compound  space group  system  theory  remark  result
aqueous-phase Si–C scission by HF2⁻ in the Si(CH2SiH3)(OH)2-CH2SiH3 cluster model of SiC or SiCO  -  3 further explicit waters, etchant at 1 mol/L, an alternative to the lowest path found, dissociative path  ωB97M-V/SMD//B3LYP-D4  this method missed its lab check; rough, as a constrained structure stands in for a saddle  Gibbs energy barrier at 25 °C (largest rise from the reactants or any minimum reached first) 165.5 kJ/mol
zinc-blende GaAs  F-43m  B on Ga's site next to interstitial H, in its lowest form at each charge  DFT (r2SCAN)  -  relaxation volume (charge +1, Fermi level at the valence band top) -8.3 Å³; relaxation volume (charge +1, Fermi level at the conduction band bottom) 9.5 Å³; slope of the formation energy with tensile biaxial strain in the (001) plane (charge +1, Fermi level at the valence band top, minimum over orientations) 22 meV/%; slope of the formation energy with tensile biaxial strain in the (001) plane (charge +1, Fermi level at the valence band top, maximum over orientations) 53 meV/%; slope of the formation energy with tensile strain under uniaxial stress along [110] (charge +1, Fermi level at the valence band top, minimum over orientations) -12 meV/%; slope of the formation energy with tensile strain under uniaxial stress along [110] (charge +1, Fermi level at the valence band top, maximum over orientations) 36 meV/%
Cl-atom loss on electron ionization of gaseous Sb(CF3)Cl2 (products: Sb(CF3)Cl⁺ + Cl + 2 e⁻)  -  -  ωB97M-V//ωB97X-D3(BJ)  not checked against measurements  thermochemical threshold energy at 0 K 12.08 eV
gas-phase reaction GeF4 + H2S → GeF3(SH) + HF  -  -  transition-state theory on ωB97M(2)//PBE0-D3(BJ)  not checked against measurements; the barrier from the reactants' complex may be much higher  log10 of the rate per molecule in s⁻¹ under 100 Pa of the co-reactant (200 °C) -7.2; log10 of the rate per molecule in s⁻¹ under 100 Pa of the co-reactant (300 °C) -5.4; log10 of the rate per molecule in s⁻¹ under 100 Pa of the co-reactant (400 °C) -4.1
the gas-phase dissociative ionization e⁻ + ScCl3(CO) → ScCl3⁺ + CO + 2 e⁻  -  -  PBE0-D3(BJ)//ωB97X-D3(BJ)  not checked against measurements  thermochemical threshold energy at 0 K 11.42 eV
gas-phase reaction AlMe2Br → AlMe2 + Br  -  -  ωB97M(2)//PBE0-D3(BJ)  not checked against measurements  bond dissociation enthalpy at 298 K 446.7 kJ/mol
the (112) twin boundary in β-Ga2O3  -  -  DFT (r2SCAN)  not checked against measurements  work of separation 1.70 J/m²
Cl in place of one Ta atom 2.2 Å below the Ta(110) surface  -  Cl relaxes off the site  rev-vdW-DF2  -  height of Cl above the clean surface's top atoms -2.90 Å; displacement of Cl from the lattice site 0.83 Å; distance from Cl to the nearest Ta 2.48 Å; Bader charge of Cl -0.90 e; largest displacement of a host atom 0.16 Å
elementary step CHNH2* + * → CNH2* + H* on Co(0001)  -  -  harmonic transition-state theory on RPBE//rev-vdW-DF2  the program warned about an electronic state  log10 of the forward rate constant in s⁻¹ (200 °C) 13.0; log10 of the forward rate constant in s⁻¹ (300 °C) 13.1; log10 of the forward rate constant in s⁻¹ (400 °C) 13.1; log10 of the backward rate constant in s⁻¹ (300 °C, per site at unit coverages) 5.3
MoF6 on amorphous Al2O3 (7.2 F per nm²)  -  coverage 0.90 per nm², reacted: MoOF6 (with O from the surface, on Al)  ωB97M-V//r²SCAN+rVV10  not checked against measurements; one small patch, and a learned potential made the glass; the surface is metastable, as it has a lower form; other products may be lower  reactive adsorption energy from the gas (negative if exothermic) -2.77 eV
thermal ALD of CoAl on Al/Co-terminated CoAl(110) using Co2(CO)8, AlCl3 and H2 in sequence  -  doses: 10 Pa for 2 s then 100 Pa for 10 s then 100 Pa for 10 s, with 5 s purges  a mean-field microkinetic model on r²SCAN+rVV10//rev-vdW-DF2 (worse than guessing on published processes)  this model missed its lab check; growth from the precursor alone may be false; the model has no sink for the precursor's carbon, so any that stays limits growth; the slab's lower magnetic state isn't used; unlimited, CVD-like growth from an endless supply of gas, off the film's composition, with solid C favoured  net Al growth per cycle (200 °C) 0.015 atoms/nm²; net Co growth per cycle (200 °C) 340 atoms/nm²; net Al growth per cycle (300 °C) 0.018 atoms/nm²; net Co growth per cycle (300 °C) 28000 atoms/nm²
reaction Ru(CH2CHCHCH2)(PhEt)* → Ru(CH2CHCHCH)(PhEt)* + H* on Ru(10-15)  -  PhEt: ethylbenzene  r²SCAN+rVV10//rev-vdW-DF2  this method puts whole depositions too far uphill  reaction energy (each species adsorbed separately) -1.89 eV
quartz (silicon(IV) oxide)  #154  complex formed by a substitutional phosphorus impurity at the silicon site and a substitutional carbon impurity at the oxygen site, charge +1, spin 1, about C1 symmetry, nucleus: O with 1 P at 1.53 Å and 1 Si at 1.66 Å, 2.64 Å from the atom with the most spin  PBEsol on HSE06 geometries  -  isotropic ¹⁷O hyperfine coupling a -7.78 MHz; axial ¹⁷O hyperfine coupling b (A∥ = a + 2b) -2.94 MHz; quadrupole coupling eQVzz/h of ¹⁷O -6.63 MHz; net spin on the atom (in its Voronoi cell) 0.045 electrons
dissociative electron attachment to gas-phase TeS2 yielding S⁻ and TeS  -  -  r²SCAN-D4//ωB97X-D3(BJ)  not checked against measurements  thermochemical threshold energy at 0 K 0.53 eV
SiC  F-43m  intrinsic stacking fault on (111), under 3% tensile strain along the plane's normal, counting the work against that constant stress  HSE06 on r²SCAN geometries  -  step in an electron's potential energy across the fault (going towards the cation face) 0.190 eV
breakdown of Ir(CH2CHCH2)(CO) already adsorbed on iridium (211) into Ir(CO)* and CH2CHCH2*  -  -  r²SCAN+rVV10//rev-vdW-DF2  the same calculation in rev-vdW-DF2 missed its lab check  activation barrier from the adsorbed reactant 0.09 eV